First-principles data

With PBEsol on HSE06 geometries, we obtain for the Y-vacancy pair (Y_{Zr}–V_{O}) in monoclinic zirconium dioxide (P21/c, #14) (charge 0, spin 1/2, on the O site with 3 Zr at a mean 2.09 Å, about C1 symmetry, nucleus: Zr with 6 O at 2.05 to 2.27 Å, 3.49 Å from the atom with the most spin) (remark: not checked against measurements) a CQ(⁹¹Zr) of -44.4 MHz.